First-principles data

compound, space group, functional, remark, ΔHf [eV per atom]
Ca2Pd2In, Immm, SCAN+rVV10, doubtful: it includes the strain energy of another functional's geometry, -0.79
BaScSn, P4/nmm, DFT (LDA), -, -0.63
Zr3Sb, Pmmn, AM05, doubtful: it includes the strain energy of another functional's geometry, -0.43
CdGe2As2, R-3m, rVV10, -, 0.04
Ca2ZrPbO6, R3, DFT-PBEsol, -, -2.59
Mg2Zn2SeS3, C2, r2SCAN+D3(BJ), doubtful: it includes the strain energy of another functional's geometry, -1.30
ordered MgSiP0.5Sb0.5As, C2, r2SCAN+rVV10, -, -0.34
Ti2Ir2BiSb, P-4m2, SCAN+rVV10, -, -0.84
CuIn3Sb2S2, P-4m2, DFT-r2SCAN, -, -0.36
ordered Ba0.5Ca0.5As, P-6m2, DFT-PBEsol, -, -1.08
Ag2ZnPbS2Te2, Fmm2, DFT-HSE06, -, -0.28
InGaAlVAs4, Pm, DFT-r2SCAN, -, -0.37